DFT results

## GaN(10$\bar{1}$0) surface without adsorbates, reaction Sc (adatom) + Ga (top layer) → Sc (top layer) + Ga (adatom) (an adatom's exchange into the top layer), 1.32 nm² cell
rev-vdW-DF2//r2SCAN+rVV10 results
remark: not checked against measurements
activation barrier: 0.39 eV
activation energy of the reverse reaction: 1.95 eV

## polar orthorhombic (Pca21) ZrO2 with Y on 12.5% of the cation sites, Ti on 6.25% of the cation sites and compensating vacancies on 3.12% of the O sites, stress-free, one quasi-random Zr26Y4Ti2O62 cell, single domain, axis 1 the long one and 3 along the polarization as counted from fluorite
DFT-r2SCAN results
remark: not checked against measurements; the polar phase is strongly distorted
elastic tensor component C$_{44}$: 69 GPa
elastic tensor component C$_{55}$: 60 GPa
elastic tensor component C$_{66}$: 80 GPa

## amorphous indium gallium oxide (2:1 In:Ga) with one O replaced by F, at an O site originally bonded to Ga at 1.90 Å, In at 2.03 Å, In at 2.18 Å, Fermi level at the conduction band minimum, against ½F2 and ½O2
HISS results
remark: a learned potential made the glass; not checked against measurements; one site in one model
E$_{form}$, charge state +1: -1.08 eV

## pair of neutral Co and Pd atoms in vacuum, lowest electronic state found, the interaction energy over the bare nuclei's repulsion
scalar-relativistic r2SCAN results
remark: not checked against measurements; r2SCAN's free Co atom has a configuration that isn't the lowest in CCSD(T)
screening function χ at an internuclear separation of 0.9 Å: 0.00971
screening function χ at an internuclear separation of 1 Å: 0.00663
screening function χ at an internuclear separation of 1.1 Å: 0.00451
screening function χ at an internuclear separation of 1.2 Å: 0.00302
screening function χ at an internuclear separation of 1.3 Å: 0.00198
screening function χ at an internuclear separation of 1.4 Å: 0.00126

## aqueous cleavage of the Si-O bond of Si(OH)2-O in the ring Si(OH)2O(Si(OH)2O) (a cluster model of strained SiO2) by acid hydrolysis with H3O⁺, 3 further explicit waters, etchant at 1 mol/L, associative path
ωB97M-V/SMD//B3LYP-D4 results
remark: this method missed its lab check; probably too high, as the hydronium must stay beside the bond
ΔE$_{el}$(separated reactants → reactant complex): -46.2 kJ mol⁻¹
relative electronic energy of TS1 (Si–O bond forming, separated reactants = 0): -29.6 kJ mol⁻¹
electronic energy of the intermediate adduct with respect to the isolated reactants: -47.0 kJ mol⁻¹
electronic energy of the post-reactive complex measured from the reactants at infinite separation: -127.9 kJ mol⁻¹

## gaseous Se(NMe2)⁻, singlet, anion of: (dimethylamido)selenium
ωB97X-D3(BJ) results
R_Se–N: 1.915 Å

## Ge dangling bond with three Ge back-bonds in the near-interface region of Ge(001) covered by GeO$_{2}$, 1.5 Å into the Ge from interface 2, total charge 0, reaction: Ge• + H2 → Ge-H + H
DFT-r2SCAN results
remark: one path at one site in one model; the released atom ends up bonded, not free; only H's modes are counted; not checked against measurements
zero-point energy of the transition state minus that of the reactant state, with hydrogen: -0.124 eV
zero-point vibrational energy (ZPVE) correction to the forward barrier height, deuterium case: -0.088 eV
zero-point correction to the reverse barrier with hydrogen: -0.134 eV
ZPE(transition state) − ZPE(final state) for deuterium: -0.095 eV
zero-point energy correction to the reaction energy, with hydrogen: 0.010 eV
difference in zero-point energy between products and reactants, with deuterium: 0.007 eV

## N2 adsorbed on fluorinated α-Al2O3(0001), with 15.3 bridging F per nm², coverage 0.73 per nm², intact
RPBE-D3//r2SCAN+rVV10 results
remark: not checked against measurements
adsorption energy, negative when adsorption is favourable: -0.11 eV

## B2 Os1 Ta2 (P4/mnc, no. 128), r2SCAN structure
LAK + Boltzmann transport with a constant relaxation time results
remark: the same calculation in r2SCAN missed its lab check on Hall coefficients for a constant mean free path; the mean Hall coefficient's sign depends on the scattering that is assumed
low-field ordinary Hall constant at 295 K for a field applied along the a direction (positive if hole-like): 2.60 ×10⁻¹⁰ m³/C
ordinary weak-field Hall coefficient at 295 K with the field along the c axis (negative for electron-like carriers): -8.58 ×10⁻¹⁰ m³/C
ordinary Hall coefficient R$_{0}$ in the weak-field limit at 295 K, averaged over directions (negative for electron-like carriers): -1.13 ×10⁻¹⁰ m³/C

## gas-phase reaction AlH2(NHtBu) → AlH2 + NHtBu
PBE0-D3(BJ) results
remark: not checked against measurements
bond dissociation enthalpy (BDE) at 298 K: 407.6 kJ mol⁻¹
entropy of reaction, ΔS$_{rxn}$ (T = 298 K, P = 1 bar): 176 J/(mol K)

## thermal ALD cycle Mo(CO)6/purge/O2/purge/H2/purge for Mo growth on Mo(321), doses: 10 Pa for 2 s then 100 Pa for 10 s then 100 Pa for 10 s, with 5 s purges
a mean-field microkinetic model on rev-vdW-DF2 (worse than guessing on published processes) results
remark: this model missed its lab check; every site acts as a step edge in the model; the model has no sink for the precursor's carbon, so any that stays limits growth; saturation is unsure, as dense layers rebuild the surface; unlimited, CVD-like growth from an endless supply of gas, with solid C favoured
net Mo GPC at 300 °C: 53000 atoms/nm²
net Mo GPC at 400 °C: 15000 atoms/nm²

## the aqueous cleavage of the Si-N bond of SiH(OH)2-NHSiH3 (a cluster model of silicon nitride) by HF2⁻, 3 further explicit waters, etchant at 1 mol/L, associative path
B3LYP-D4/C-PCM results
remark: this method missed its lab check; ωB97M-V's Si-N barriers are far below those from measured etch rates
free-energy increase ΔG at 25 °C between the two states identified by ωB97M-V as setting the barrier: 63.2 kJ mol⁻¹

## 2H-WS2 (P63/mmc), interstitial As
r2SCAN+rVV10 results
Bader charge on As for defect charge state q = +2: 0.87 e
Bader charge on As for defect charge state q = -1: -0.10 e

## wurtzite-type GaN with boron substituted on 8.33% of the cation sites, (0001) film at +1% biaxial strain, one quasi-random Ga44B4N48 cell, uniform polarization reversal through the layered hexagonal structure
DFT-r2SCAN results
remark: the same calculation in r2SCAN+rVV10 missed its lab check; real films switch at far lower fields
E$_{c}$ (intrinsic, max. path slope, forward): 36.6 MV/cm
E$_{c}$ (intrinsic, max. path slope, backward): 37.0 MV/cm

## the reaction Pt(MeCp)(CH3)* → Pt(CH3)* + (MeCp)* on Si-terminated PtSi(011) (axes b < a < c)
rev-vdW-DF2 results
remark: this method missed its lab check; the saddle has no imaginary mode on a rigid slab
forward activation barrier from the adsorbed reactant: 0.15 eV

## amorphous SiO2 with 4.1 OH per nm², reaction O-H* + HfCl4 → O-HfCl3* + HCl at a full inhibitor layer of (3-aminopropyl)triethoxysilane (bound by APTES + H* → SiC7H18NO2* + C2H6O; 1.4 per nm²), less one molecule per cell,, 1.45 nm² cell
rev-vdW-DF2//r2SCAN+rVV10 results
remark: not checked against measurements; one patch of a glass that a learned potential made; the slab has a lower form
apparent activation energy relative to the separated reactants: -0.71 eV
activation barrier relative to the adsorbed state: 0.77 eV
change in transition-state energy due to the inhibitor (inhibited − uninhibited, most favorable site on each): -0.24 eV
adsorbed-product state energy with respect to the isolated reactants: -0.81 eV
ΔE$_{r}$ for non-interacting reactants going to non-interacting products: -0.69 eV